1. Al5InN6 in P31m: DFT (PBE) (remark: without LO-TO splitting) highest-frequency Γ mode without LO–TO splitting 741 cm^-1
2. In3LaB4O12 in R32: SevenNet-l3i5 (machine-learned potential) (remark: without LO-TO splitting) highest-frequency Γ mode without LO–TO splitting 1236 cm^-1
3. hafnium(III) nitride in P6_3/mmc: DFT (PBE) (remark: without LO-TO splitting) highest-frequency Γ mode without LO–TO splitting 631 cm^-1
4. NiPd2RuSi8 in Cm: PET-OMat-S (machine-learned potential) (remark: without LO-TO splitting) highest-frequency Γ mode without LO–TO splitting 374 cm^-1
5. ZnCdO2 in P3m1, (0001) biaxial strain, ε_∥ = -2.25%, ε_⊥ = 0: DFT-LDA (remark: without LO-TO splitting) highest-frequency Γ mode without LO–TO splitting 604 cm^-1
6. Al3GaAs4 in Amm2, -3% uniaxial deformation along [100]: DFT (PBEsol) (remark: without LO-TO splitting) highest-frequency Γ mode without LO–TO splitting 385 cm^-1
7. Zn2La in P6/mmm: PET-OMat-S (machine-learned potential) (remark: without LO-TO splitting) highest-frequency Γ mode without LO–TO splitting 159 cm^-1
8. AgNiF4 in Cmmm: DFT-LDA (remark: without LO-TO splitting) highest-frequency Γ mode without LO–TO splitting 578 cm^-1
9. SnTiS4, two-dimensional crystal, at the lattice parameters of ZrSnS4: MACE-MPA-0 (machine-learned potential) (remark: without LO-TO splitting) highest-frequency Γ mode without LO–TO splitting 281 cm^-1
10. TaPd3 in I4/mmm, at the lattice parameters of Pd3Cu: DFT (PBEsol) (remark: without LO-TO splitting) highest-frequency Γ mode without LO–TO splitting 251 cm^-1
11. HfSSe in P3m1: rev-vdW-DF2 (remark: without LO-TO splitting) highest-frequency Γ mode without LO–TO splitting 295 cm^-1
12. GaBiO3 in P6_3/mmc: DFT (PBEsol) (remark: without LO-TO splitting) highest-frequency Γ mode without LO–TO splitting 675 cm^-1
13. titanium(IV) oxide in P3_121: DFT (PBEsol) (remark: without LO-TO splitting) highest-frequency Γ mode without LO–TO splitting 975 cm^-1 [measured: TiO2 (rutile, P42/mnm): highest zone-centre phonon = 826 cm⁻¹ (single crystal, B2g mode)]
14. ZrBeSi in P63/mmc, -1% biaxial strain in the (11-20) plane: PET-MAD-S 1.6 (machine-learned potential) (remark: without LO-TO splitting) highest-frequency Γ mode without LO–TO splitting 707 cm^-1
15. Al2InGa3As6 in P31m, +0.8% biaxial strain in the (0001) plane: DFT (PBEsol) (remark: without LO-TO splitting) highest-frequency Γ mode without LO–TO splitting 354 cm^-1
16. grattarolaite (Fe3PO7): DFT (PBEsol) (remark: not the ground state; without LO-TO splitting) highest-frequency Γ mode without LO–TO splitting 1015 cm^-1
17. HgLiB2C2 in P-3m1: PET-OMat-S (machine-learned potential) (remark: without LO-TO splitting) highest-frequency Γ mode without LO–TO splitting 780 cm^-1
18. SnSi4C5 in I-4m2: DFT (PBE) (remark: without LO-TO splitting) highest-frequency Γ mode without LO–TO splitting 861 cm^-1
19. Zn6HgCdS8 in P3m1: Stillinger-Weber (force field) (remark: without LO-TO splitting) highest-frequency Γ mode without LO–TO splitting 461 cm^-1
20. B3PAsSb in Imm2: MACE-MPA-0 (machine-learned potential) (remark: without LO-TO splitting) highest-frequency Γ mode without LO–TO splitting 529 cm^-1
21. HgCdS2 in R3m: WC (remark: without LO-TO splitting) highest-frequency Γ mode without LO–TO splitting 311 cm^-1
22. SnZnTe2 in P4/mmm: DFT-LDA (remark: without LO-TO splitting) highest-frequency Γ mode without LO–TO splitting 111 cm^-1
23. Al3CuNiRu in Amm2: PET-OMat-S (machine-learned potential) (remark: without LO-TO splitting) highest-frequency Γ mode without LO–TO splitting 365 cm^-1
24. AuNaTe in P6_3/mmc, +1% uniaxial deformation along [0001]: vdW-DF (remark: without LO-TO splitting) highest-frequency Γ mode without LO–TO splitting 163 cm^-1